Calculated properties

PtZn2Ge [P63/mmc, No. 194]; rMS-RPBEl; near-Fermi-level density of states (DOS, window half-width ≈ 0.2 eV): 0.170 states/eV per atom
Ba2YZrO6 [C2/m, No. 12], (010)-plane biaxial strain: +2.25%, cell clamped out of plane; OFR2; near-Fermi-level density of states (DOS, window half-width ≈ 0.2 eV): 0.967 states/eV per atom
CrRh2 [Cm, No. 8]; HSE06; near-Fermi-level density of states (DOS, window half-width ≈ 0.2 eV): 0.743 states/eV per atom
Cr5Ir [P4/mmm, No. 123], ε_biax = -1% in the (100) plane; PBEsol (remark: doubtful); near-Fermi-level density of states (DOS, window half-width ≈ 0.2 eV): 1.019 states/eV per atom; spin polarization ratio near the Fermi energy: 3.70 %; largest local magnetic moment (spin contribution): 0.292 μ_B; E_strain: 4.322 meV atom⁻¹
Ca2YS3 [P-3m1, No. 164]; PBEsol; near-Fermi-level density of states (DOS, window half-width ≈ 0.2 eV): 0.215 states/eV per atom; isotropic shear modulus μ (Hill approximation): 49.08 GPa; isotropic Young's modulus in the Voigt–Reuss–Hill (VRH) scheme: 120.5 GPa; elastic stiffness constant C11: 136.4 GPa; elastic stiffness constant C12: 36.15 GPa; elastic stiffness constant C13: 48.99 GPa
CrMoO3 [R-3c, No. 167]; r²SCAN; near-Fermi-level density of states (DOS, window half-width ≈ 0.2 eV): 0.294 states/eV per atom; spin polarization ratio near the Fermi energy: 99.98 %; largest local magnetic moment (spin contribution): 3.602 μ_B
Ru2CoSi [F-43m, No. 216], same cell size and shape as Fe2CoSi; SCAN; near-Fermi-level density of states (DOS, window half-width ≈ 0.2 eV): 0.787 states/eV per atom; mean Fermi speed: 3.425 10⁵ m/s; spin polarization ratio near the Fermi energy: 19.89 %; largest local magnetic moment (spin contribution): 1.512 μ_B
NbMo [Imm2, No. 44]; LDA; near-Fermi-level density of states (DOS, window half-width ≈ 0.2 eV): 0.592 states/eV per atom
A15 Cr3Ge, uniaxial strain ε = -1% along [111]; LDA; near-Fermi-level density of states (DOS, window half-width ≈ 0.2 eV): 0.747 states/eV per atom
Hf5Te4 [I4/m, No. 87]; r²SCAN; near-Fermi-level density of states (DOS, window half-width ≈ 0.2 eV): 0.533 states/eV per atom
SrNi2Ga2 [Fddd, No. 70]; HSE06; near-Fermi-level density of states (DOS, window half-width ≈ 0.2 eV): 0.402 states/eV per atom; energy relative to the I4/mmm phase: -28.99 meV atom⁻¹
HgPt5Pd2 [I4/mmm, No. 139]; r2SCAN+SOC; near-Fermi-level density of states (DOS, window half-width ≈ 0.2 eV): 1.194 states/eV per atom
Cr5Ga2C3 [R-3m, No. 166], 12 GPa; PBEsol; near-Fermi-level density of states (DOS, window half-width ≈ 0.2 eV): 0.892 states/eV per atom
PtNiAl2 [Fm-3m, No. 225]; SCAN; near-Fermi-level density of states (DOS, window half-width ≈ 0.2 eV): 0.378 states/eV per atom; mean Fermi speed: 8.128 10⁵ m/s
ZrNb3C2P2 [P3m1, No. 156]; PBEsol; near-Fermi-level density of states (DOS, window half-width ≈ 0.2 eV): 0.247 states/eV per atom
Ni5GaP [P4/mmm, No. 123]; r2SCAN+rVV10; near-Fermi-level density of states (DOS, window half-width ≈ 0.2 eV): 0.171 states/eV per atom
Sc3ZnS [Cmcm, No. 63]; PBEsol; near-Fermi-level density of states (DOS, window half-width ≈ 0.2 eV): 0.568 states/eV per atom
Ti2GeN [P63/mmc, No. 194]; LAK; near-Fermi-level density of states (DOS, window half-width ≈ 0.2 eV): 0.484 states/eV per atom
V6CrRu [Cmmm, No. 65]; BEEF-vdW; near-Fermi-level density of states (DOS, window half-width ≈ 0.2 eV): 1.113 states/eV per atom
Cu2VTe3Se [Cm, No. 8]; r²SCAN; near-Fermi-level density of states (DOS, window half-width ≈ 0.2 eV): 0.606 states/eV per atom
LaZrN2 [P4/mmm, No. 123]; rMS-RPBEl; near-Fermi-level density of states (DOS, window half-width ≈ 0.2 eV): 0.279 states/eV per atom; mean Fermi speed: 7.448 10⁵ m/s
TaWCo6 [Pmm2, No. 25], ε_biax = +1% in the (001) plane; r²SCAN; near-Fermi-level density of states (DOS, window half-width ≈ 0.2 eV): 0.775 states/eV per atom; spin polarization ratio near the Fermi energy: -31.16 %; largest local magnetic moment (spin contribution): 1.164 μ_B
ZnCu7 [Fm-3m]; rVV10; near-Fermi-level density of states (DOS, window half-width ≈ 0.2 eV): 0.319 states/eV per atom
Mn3Co2PtNi2 [Fmmm, No. 69]; PBEsol (remark: doubtful); near-Fermi-level density of states (DOS, window half-width ≈ 0.2 eV): 1.033 states/eV per atom; spin polarization ratio near the Fermi energy: 14.32 %; isotropic shear modulus μ (Hill approximation): 125.2 GPa; isotropic Young's modulus in the Voigt–Reuss–Hill (VRH) scheme: 314.2 GPa; largest local magnetic moment (spin contribution): 2.909 μ_B; νH: 0.255
Pt2CoNiGe2 [P-4m2, No. 115], same cell size and shape as Pt2NiPdGe2; v2-sregTM; near-Fermi-level density of states (DOS, window half-width ≈ 0.2 eV): 0.474 states/eV per atom
PdAuSn2 [P-3m1, No. 164], 2 GPa; PBEsol; near-Fermi-level density of states (DOS, window half-width ≈ 0.2 eV): 0.345 states/eV per atom; mean Fermi speed: 9.565 10⁵ m/s; isotropic shear modulus μ (Hill approximation): 29.27 GPa; isotropic Young's modulus in the Voigt–Reuss–Hill (VRH) scheme: 81.09 GPa; elastic stiffness constant C11: 139.7 GPa; elastic stiffness constant C12: 111.6 GPa
HfTiRhAu3 [P4mm]; PBEsol; near-Fermi-level density of states (DOS, window half-width ≈ 0.2 eV): 0.727 states/eV per atom
Pt2Si3 [P63/mmc, No. 194], uniaxial strain ε = +1% along [11-20]; LAK; near-Fermi-level density of states (DOS, window half-width ≈ 0.2 eV): 0.247 states/eV per atom; E_strain: 0.480 meV atom⁻¹; axial stress under uniaxial loading (tensile positive): 1.050 GPa
NpOSe [P4/nmm, No. 129], uniaxial strain ε = +2.4% along [100]; optB88-vdW+U (remark: doubtful: the cells may be in different spin or electronic states, so their differences needn't come from the stated change); near-Fermi-level density of states (DOS, window half-width ≈ 0.2 eV): 0.051 states/eV per atom; spin polarization ratio near the Fermi energy: 63.35 %; largest local magnetic moment (spin contribution): 3.155 μ_B
Mg4ZnGa [P4/mmm]; optB88-vdW; near-Fermi-level density of states (DOS, window half-width ≈ 0.2 eV): 0.377 states/eV per atom
yttrium platinum borocarbide [I4/mmm, No. 139], uniaxial strain ε = +2% along [001]; r2SCAN+SOC; near-Fermi-level density of states (DOS, window half-width ≈ 0.2 eV): 0.353 states/eV per atom; E_strain: 4.989 meV atom⁻¹; axial stress under uniaxial loading (tensile positive): 6.300 GPa
SrMgAg2Ga2 [P-3m1, No. 164]; PBEsol; near-Fermi-level density of states (DOS, window half-width ≈ 0.2 eV): 0.408 states/eV per atom